Simulation summary

Au6 Cd1 Li1 in P4/mmm, tetragonal by optB86b-vdW => formation energy -0.2 eV/atom
TaNb3Se8 in P2/m by PBEsol => formation energy -0.7 eV/atom
Bi1 O6 Sr2 Ta1 in Pmm2, orthorhombic by rVV10 => formation energy -2.6 eV/atom
Bi1 Ge1 S4 Sb1 in I-4m2, tetragonal by SCAN (remark: doubtful: it includes the strain energy of another functional's geometry) => formation energy -0.2 eV/atom
MnZnTe2 in P-6m2 by PBE => formation energy -0.1 eV/atom
tin monocarbide in P3m1, trigonal by PW91 (remark: doubtful: it includes the strain energy of another functional's geometry) => formation energy 0.8 eV/atom
O3 S3 Sb4 in C2, monoclinic by optB88-vdW (remark: doubtful: it includes the strain energy of another functional's geometry) => formation energy -0.9 eV/atom
La2RuGaO6 in P4/mmm by PBE (remark: doubtful: it includes the strain energy of another functional's geometry) => formation energy -2.2 eV/atom